Calculated properties

- NaLa(CO3)2 (Pmc21): r²SCAN electron polaron coupling constant α 10.4, hole–LO-phonon Fröhlich coupling αh 7.48, averaged LO-phonon energy ELO 53 meV
- Na3GaB4O9 (P21/m): r²SCAN electron polaron coupling constant α 2.75, conduction-band polaron binding energy 189 meV, effective mass of the electron polaron 1.0 mₑ, hole–LO-phonon Fröhlich coupling αh 9.48, averaged LO-phonon energy ELO 66 meV